Calculations on the ligand transfer F* + SiHCl(CH3)2 → H* + SiFCl(CH3)2, which hands H to a top Al atom (originally bonded to 4 F and 2 O) on amorphous-state AlOF (1.39 nm² cell) with rev-vdW-DF2//r2SCAN+rVV10 (remark: r2SCAN+rVV10 missed its lab check on barriers; a lower path may exist; includes a rearrangement after desorption; one site of one small amorphous model; the barrier may be largely the molecule's release from another site; the starting site has a lower form) yield a largest cumulative energy rise from any state to a later one on the reaction and desorption pathway of 1.74 eV. With ωB97M-V//r2SCAN+rVV10, we obtain for the ligand transfer F* + Al(CH3)3 → CH3* + AlF(CH3)2, which hands CH3 to a top Hf atom (originally bonded to 5 F and 1 O) on amorphous HfO₂ surface with an F coverage of 6.7 nm⁻² (1.19 nm² cell) (remark: r2SCAN+rVV10 missed its lab check on barriers; a higher saddle may lie on the way; a lower path may exist; a more strongly bound state lies off this path; one patch of a glass that a learned potential made; the surface is metastable, as it has a lower form) a largest cumulative energy rise from any state to a later one on the reaction and desorption pathway of 1.68 eV. Calculations on outward diffusion of O at the Ru(10-11) surface (the most weakly bound atom of an adsorbed layer of 15.1 O atoms/nm² (10 per cell), with the others left on the surface, from its most stable site 2.15 to 4.3 Å deep to that up to 2.15 Å deep) with RPBE on rescaled rev-vdW-DF2 geometries (remark: not checked against measurements) yield an overall activation barrier E_a (not ZPE-corrected) of 1.03 eV. With BEEF-vdW on rescaled rev-vdW-DF2 geometries, we obtain for N migration toward the Ni/Si-terminated (010) face of NiSi from just beneath it (axes b < a < c, 1.7 N atoms/nm², from its most stable site up to 2.15 Å deep to that on the surface) (remark: not checked against measurements; a host atom moved far off its site; metastable, as a structure with a displaced host atom lies lower; a whole plane shifted sideways, so it may depend on the slab's size) an overall activation barrier E_a (not ZPE-corrected) of 0.08 eV. Calculations on penetration of atomic nitrogen into the aluminum-terminated (100) surface of NiAl (1.5 N atoms/nm², from its most stable site up to 2.15 Å deep to that 2.15 to 4.3 Å deep) with rev-vdW-DF2 (remark: not checked against measurements; run without spin, though it may be magnetic) yield an overall activation barrier E_a (not ZPE-corrected) of 1.02 eV, a zero-point energy correction to the barrier of -0.02 eV and a ν_0(300 °C) of 7.2e+12 s⁻¹. Calculations on penetration of atomic boron into the silicon-terminated (111) surface of NiSi₂ (2.0 B atoms/nm², from its most stable site on the surface to that up to 2.58 Å deep) with r2SCAN+rVV10 on rescaled rev-vdW-DF2 geometries (remark: not checked against measurements; a lower route may have been missed; the saddle leads to a state with a displaced host atom) yield an overall activation barrier E_a (not ZPE-corrected) of 1.16 eV. Calculations on N in-diffusion at Mo(321) (stepped surface) (the most weakly bound atom of an adsorbed layer of 10.8 N atoms/nm² (6 per cell), with the others left on the surface, from its most stable site on the surface to that up to 2.15 Å deep) with BEEF-vdW on rescaled rev-vdW-DF2 geometries (remark: not checked against measurements; a whole plane shifted sideways, so it may depend on the slab's size) yield an overall activation barrier E_a (not ZPE-corrected) of 1.99 eV. With rev-vdW-DF2//r2SCAN+rVV10, we obtain for the ligand transfer F* + SiHCl(CH3)2 → H* + SiFCl(CH3)2, which hands H to a top Zr atom (originally bonded to 5 F and 3 O) on fluorinated m-ZrO₂(1̄11), F areal density 18.0 × 10¹⁴ cm⁻² (1.33 nm² cell) (remark: r2SCAN+rVV10 missed its lab check on barriers; the product has a lower form; the starting site has a lower form; the surface is metastable, as it has a lower form) a largest cumulative energy rise from any state to a later one on the reaction and desorption pathway of 1.29 eV. With RPBE on rescaled rev-vdW-DF2 geometries, we obtain for inward diffusion of F at the Al-terminated Al3Ti(110) surface (1.4 F atoms/nm², from its most stable site up to 2.15 Å deep to that 2.15 to 5 Å deep) (remark: not checked against measurements) an overall activation barrier E_a (not ZPE-corrected) of 0.29 eV. With ωB97M-V//r2SCAN+rVV10, we obtain for the ligand transfer F* + CH3COCl → Cl* + CH3COF, which hands Cl to a top Zn atom (originally bonded to 4 F and 1 O) on fluorine-passivated wurtzite ZnO(101̄0) with 11.9 fluorine atoms per nm² (1.34 nm² cell) (remark: r2SCAN+rVV10 missed its lab check on barriers; a higher saddle may lie on the way; a more strongly bound state lies off this path; the barrier may be largely the molecule's release from another site; the surface is metastable, as it has a lower form) a largest cumulative energy rise from any state to a later one on the reaction and desorption pathway of 0.41 eV. With r2SCAN+rVV10 on rescaled rev-vdW-DF2 geometries, we obtain for carbon in-diffusion at Ti(0001) (1.9 C atoms/nm², from its most stable site up to 2.15 Å deep to that 2.15 to 4.3 Å deep) (remark: the same calculation in rev-vdW-DF2 missed its lab check; magnetic, but relaxed without spin; a whole plane shifted sideways, so it may depend on the slab's size) an overall activation barrier E_a (not ZPE-corrected) of 1.45 eV. With ωB97M-V//r2SCAN+rVV10, we obtain for the ligand transfer F* + SiHCl(CH3)2 → Cl* + SiHF(CH3)2, which hands Cl to a top Hf atom (originally bonded to 6 F) on HfF₄ (100) (1.52 nm² cell) (remark: r2SCAN+rVV10 missed its lab check on barriers; a more strongly bound state lies off this path) a largest cumulative energy rise from any state to a later one on the reaction and desorption pathway of 0.94 eV. With HSE06-D3(BJ)//r2SCAN+rVV10 with a ωB97M-V cluster correction, we obtain for the reaction Si-H* + SiH2(NMe2)2 → Si-SiH2(NMe2)* + HNMe2 (ligand exchange on a hydrogen-ended surface) on H:Si(100)-2×1 with both atoms of every dimer singly terminated (1.18 nm² cell) (remark: not checked against measurements; a higher saddle may lie on the way; includes a rearrangement after desorption) an overall barrier E_b (biggest climb from any state to a downstream state, up to and including desorption) of 1.11 eV. With rev-vdW-DF2, we obtain for inward diffusion of O at the W(110) surface (the most weakly bound atom of an adsorbed layer of 10.5 O atoms/nm² (6 per cell), with the others left on the surface, from its most stable site on the surface to that up to 2.15 Å deep) (remark: not checked against measurements; the saddle leads to a state with another adatom moved) an overall activation barrier E_a (not ZPE-corrected) of 3.76 eV. With BEEF-vdW on rescaled rev-vdW-DF2 geometries, we obtain for outward diffusion of H at the ferromagnetic Ni(111) surface (the most weakly bound atom of an adsorbed layer of 10.5 H atoms/nm² (5 per cell), with the others left on the surface, from its most stable site up to 2.15 Å deep to that on the surface) (remark: not checked against measurements) an overall activation barrier E_a (not ZPE-corrected) of 0.22 eV. Calculations on the reaction O-H* + SiH3(NiPr2) → O-SiH3* + HNiPr2 (first ligand exchange) on hydroxylated bixbyite Y₂O₃(111) (3.1 bridging OH nm⁻²) (1.94 nm² cell) with r2SCAN+rVV10 (remark: this method missed its lab check on barriers; a higher saddle may lie on the way; the path ends above the lowest product, and the step's own rise may be far lower) yield a max(E_j − E_i) over all states i and later states j of the reaction path, including the desorbed state of 1.17 eV. With RPBE//r2SCAN+rVV10, we obtain for the etch step (*N)(*O)2Si(NH2) + HF(g) + NH3(g) → (*N)(*O)SiF(NH2) + *OH + NH3(g) (HF breaking the Si-O back bond, with NH3 as the proton's relay) on amorphous Si₂N₂O surface with 1.7 NH₂/nm², 3.4 OH/nm² and 3.4 NH/nm² (at the Si that starts bonded to O at 1.63, O at 1.64, N at 1.71 and N at 1.72 Å, whose 1.63 Å bond breaks, 1.18 nm² cell) (remark: r2SCAN+rVV10 missed its lab check on barriers; a better way to the gas may need less; a higher saddle may lie on the way; a proton is already shared or passed in the adsorbed state; its edge-sharing tetrahedra may be unusually reactive; one patch of a glass that a learned potential made; one site of one small amorphous model; other bonds change too; the saddle covers only a later part of the step; the surface is metastable, as it has a lower form) a max(E_later − E_earlier) over all pairs of states on the reaction pathway, desorption included of 1.29 eV. Calculations on the reaction O-H* + LaCp3 → O-La(C5H5)2* + CpH (first ligand exchange) on α-cristobalite SiO₂(101) surface with 4.9 single silanol groups/nm² (1.63 nm² cell) with RPBE//r2SCAN+rVV10 (remark: r2SCAN+rVV10 missed its lab check on barriers; the path ends above the lowest product, and the step's own rise may be far lower) yield an overall barrier E_b (biggest climb from any state to a downstream state, up to and including desorption) of 0.73 eV. With ωB97M-V//r2SCAN+rVV10, we obtain for the etch step *Ta + *OH + HCl(g) → *Ta-Cl + H2O(g) (HCl turning OH into H2O) on OH-covered amorphous Ta₂O₅ (4.7 nm⁻²) (1.27 nm² cell) (remark: not checked against measurements; a barrierless path may exist; a better way to the gas may need less; a higher saddle may lie on the way; one patch of a glass that a learned potential made; the saddle covers only a later part of the step; the surface is metastable, as it has a lower form) a largest cumulative energy rise from any state to a later one on the reaction and desorption pathway of 1.57 eV. With r2SCAN+rVV10 on rescaled rev-vdW-DF2 geometries, we obtain for inward diffusion of O at the Si-terminated PtSi(011) surface (axes b < a < c, 1.3 O atoms/nm², from its most stable site on the surface to that up to 2.37 Å deep) (remark: not checked against measurements; metastable, as a structure with a displaced host atom lies lower; the saddle leads to a state with a displaced host atom) an overall activation barrier E_a (not ZPE-corrected) of 2.75 eV. With RPBE on rescaled rev-vdW-DF2 geometries, we obtain for F migration toward the Si/Ti-terminated (0001) face of Ti₅Si₃ from just beneath it (the most weakly bound atom of an adsorbed layer of 4.2 F atoms/nm² (2 per cell), with the others left on the surface, from its most stable site up to 2.15 Å deep to that on the surface) (remark: not checked against measurements; run without spin, though it may be magnetic; the saddle leads to a state with another adatom moved) an overall activation barrier E_a (not ZPE-corrected) of 0.52 eV. Calculations on fluorine in-diffusion at the N-terminated ε-TaN(101̄1) surface (1.2 F atoms/nm², from its most stable site on the surface to that up to 2.15 Å deep) with r2SCAN+rVV10 on rescaled rev-vdW-DF2 geometries (remark: not checked against measurements; the saddle leads to a state with a displaced host atom) yield an overall activation barrier E_a (not ZPE-corrected) of 4.94 eV. Calculations on the etch step *RuF3 + *F → RuF4(g) (the Ru is an adatom, and takes F from the terrace) on RuAl(110) bearing 9.0 F per nm² on the terrace (1.00 nm² cell) with rev-vdW-DF2//r2SCAN+rVV10 (remark: not checked against measurements; a structure isn't fully relaxed; includes a rearrangement of the surface; its electronic state is in doubt; other bonds change too; r2SCAN+rVV10's magnetism here may be an artefact; the open-shell product is less sure; the saddle may be that of another motion) yield a largest cumulative energy rise from any state to a later one on the reaction and desorption pathway of 5.56 eV. With r2SCAN+rVV10 on rescaled rev-vdW-DF2 geometries, we obtain for outward diffusion of O at the Si-terminated C49-TiSi2(021) surface (axes a < c < b, 1.2 O atoms/nm², from its most stable site up to 2.37 Å deep to that on the surface) (remark: not checked against measurements; the real surface would probably be partly covered by its own adatoms; metastable, as a structure with a displaced host atom lies lower; the saddle leads to a state with a displaced host atom) an overall activation barrier E_a (not ZPE-corrected) of 0.39 eV. Calculations on the reaction O-H* + VOCl3 → O-VOCl2* + HCl (first ligand exchange) on hydroxylated (0001) surface of α-Al₂O₃ with a bridging OH density of 15.3 nm⁻² (1.37 nm² cell) with RPBE//r2SCAN+rVV10 (remark: r2SCAN+rVV10 missed its lab check on barriers; a higher saddle may lie on the way; the path ends above the lowest product, and the step's own rise may be far lower; the saddle covers only a later part of the step) yield a max(E_j − E_i) over all states i and later states j of the reaction path, including the desorbed state of 0.62 eV. With RPBE//r2SCAN+rVV10, we obtain for the ligand transfer F* + SiCl4 → Cl* + SiFCl3, which hands Cl to the added Zn atom (originally bonded to 5 F) on ZnF₂(110) with a single ZnF₂ unit added (1.65 nm² cell) (remark: r2SCAN+rVV10 missed its lab check on barriers; a barrierless path may exist; the product has a lower form) a largest cumulative energy rise from any state to a later one on the reaction and desorption pathway of 0.42 eV. Calculations on the ligand transfer Cl* + H(Me2amd) → Me2amd* + HCl (Me2amd = N,N'-dimethylacetamidinate), which hands Me2amd to a top Co atom (originally bonded to 5 Cl) on CoCl₂ (101̄4) (1.49 nm² cell) with HSE06-D3(BJ)//r2SCAN+rVV10 (remark: r2SCAN+rVV10 missed its lab check on barriers; a lower path may exist; the product has a lower form; the saddle may be that of another motion) yield a largest cumulative energy rise from any state to a later one on the reaction and desorption pathway of 2.33 eV. With ωB97M-V//r2SCAN+rVV10, we obtain for the ligand transfer F* + HI → I* + HF, which hands I to a top In atom (originally bonded to 6 F) on InF₃ (011̄2) (1.17 nm² cell) (remark: r2SCAN+rVV10 missed its lab check on barriers; a more strongly bound state lies off this path) a largest cumulative energy rise from any state to a later one on the reaction and desorption pathway of 0.44 eV. Calculations on outward diffusion of nitrogen at the Mo/Si-terminated tetragonal MoSi₂(110) surface (the most weakly bound atom of an adsorbed layer of 9.3 N atoms/nm² (5 per cell), with the others left on the surface, from its most stable site 2.15 to 4.3 Å deep to that up to 2.15 Å deep) with BEEF-vdW on rescaled rev-vdW-DF2 geometries (remark: not checked against measurements; the layer reconstructs the surface, and other reconstructions may be lower) yield an overall activation barrier E_a (not ZPE-corrected) of 0.78 eV. Calculations on the ligand transfer F* + HCl → Cl* + HF, which hands Cl to a top La atom (originally bonded to 9 F) on LaF3(0001) (1.33 nm² cell) with rev-vdW-DF2//r2SCAN+rVV10 (remark: r2SCAN+rVV10 missed its lab check on barriers; a more strongly bound state lies off this path) yield a largest cumulative energy rise from any state to a later one on the reaction and desorption pathway of 0.47 eV. Calculations on outward diffusion of H at the Rh(100) surface (the most weakly bound atom of an adsorbed layer of 15.5 H atoms/nm² (9 per cell), with the others left on the surface, from its most stable site up to 2.15 Å deep to that on the surface) with r2SCAN+rVV10 on rescaled rev-vdW-DF2 geometries (remark: not checked against measurements) yield an overall activation barrier E_a (not ZPE-corrected) of 0.23 eV. With HSE06-D3(BJ)//r2SCAN+rVV10 with a CCSD(T) cluster correction, we obtain for the etch step (*Ge)SiCl3 + H(g) → *Ge• + SiHCl3(g) (H• breaking the last Si-Ge back bond, from the Si side) on H-terminated Ge(111) with one H per top-layer Ge atom (1.25 nm² cell) (remark: this method missed its lab check on barriers; no saddle was found; semilocal DFT tends to lower or remove radicals' barriers) a largest cumulative energy rise from any state to a later one on the reaction and desorption pathway of 0.42 eV.